Computed values

| Crystal | Symmetry | Case | Functional | Remark | Result |
|---|---|---|---|---|---|
| B₃SbAs₂ | Imm2 | - | SCAN | - | computed smallest valence-to-conduction band gap at the same k-point 1.581 eV |
| CoNiCu₂Al₆ | P3m1 | neutral v_Al center (next to 6 Al, 3 Co and 3 Cu), 30-atom simulation cell, with respect to the elemental phases | DFT (LDA) | doubtful: it includes the strain energy of another functional's geometry | formation enthalpy 3.08 eV |
| Ti₂CuAl(110) surface | Pmmm | 4.6 Å thin film | DFT (LDA) | - | DOS within ~0.2 eV of EF 1.387 states/eV per atom |
| sinoite (Si₂N₂O) | - | (010) facet, 5.5 Å thin film | DFT-HSE06 | - | computed smallest valence-to-conduction band gap at the same k-point 4.134 eV |